First-principles data

crystal, symmetry, case, method, result, experimental value
K2Sb4S7, C2/c, -, HSE06 with spin-orbit coupling, calculated E_g 2.06 eV, -
AgCd7, P-6m2, (10-13) surface, GGA-PBEsol, surface energy 0.62 J/m², -
(310) Cr8Re surface, "I4/mmm, No. 139", -, r²SCAN, work function 3.92 eV, -
Mn2VO5, "Pnma, No. 62", -, "r2SCAN+U with the gap of HSE06, with independent particles", k_film(248 nm) 0.74; film refractive index at 248 nm 2.57, -
PrPd2O4, "I41/a, No. 88", "wavelength: 633, thickness: 10", GGA-PBEsol, mean absorption cross section per unit volume of a small sphere in water at wavelengths from 400 to 700 nm 7.1 μm² per μm³; mean absorption cross section per unit volume of a small sphere in water at wavelengths from 700 to 1350 nm 11.8 μm² per μm³; imaginary part of the interband dielectric function averaged over 800–2500 nm 4.58, -
ErNi2P2, I4/mmm, -, r²SCAN, "unscreened plasma frequency ω_p from the r²SCAN functional 4.28 eV; line resistivity at 8 nm linewidth and 300 K (square cross-section, r2SCAN) 25.9 μΩ-cm; Ziman resistivity ρ_e-ph at T = 77 K (r²SCAN) 2.26 μΩ-cm; Drude mean free time of electrons at room temperature from the r2SCAN functional 15.5 fs; temperature coefficient of the phonon-limited resistivity at room temperature in r2SCAN 0.382 % per K; electrical resistivity anisotropy ratio (max/min) 1.50", -
ScRu2, P63/mmc, -, r²SCAN, mean atomic volume 16.1 A^3/atom, -
FeVSbO6, "P42nm, No. 102", -, r2SCAN+U+rVV10, compression modulus 231 GPa, -
C54 TiGe2, Fddd, -, "phonons alone in r2SCAN, at 300 K", "r2SCAN electron mean free path at room temperature, including any spin-orbit correction 11.2 nm; intrinsic (phonon-limited) resistivity ρ at room temperature 13.91 μΩ-cm", resistivity 20 μΩ cm
magnesium orthotellurate, "R-3, No. 148", temperature: 300, "Boltzmann equation in PET-MAD, on a structure that the potential relaxed and DFT didn't", "average lattice thermal conductivity at room temperature from the Boltzmann transport equation with a machine-learned potential 7.89 W/m·K; highest principal lattice thermal conductivity at room temperature from the Peierls–Boltzmann equation with a machine-learned force field 8.21 W/m·K; smallest eigenvalue of κ_lat (ML potential, phonon BTE, T = 300 K) 7.26 W/m·K; κ_L anisotropy (max/min) at room temperature from the phonon BTE with an ML potential 1.13; mean lattice contribution to the thermal conductivity at room temperature with all elements monoisotopic (Boltzmann equation, machine-learnt potential) 7.98 W/m·K; MLIP-BTE average phonon linewidth normalized by frequency at room temperature 1.70 %", -
HfNi4As2, "P42/mnm, No. 136", -, r²SCAN, shear modulus G 65 GPa; modulus of elasticity in tension 175 GPa, -
Fe7Si4O16, "P21/c, No. 14", -, Boltzmann equation in r2SCAN+U, off-diagonal share of the phonon thermal conductivity at room temperature in an r2SCAN+U BTE calculation 15.59 %; mean fractional linewidth ⟨Γ/ω⟩ at room temperature from the r2SCAN+U phonon Boltzmann equation 2.16 %, -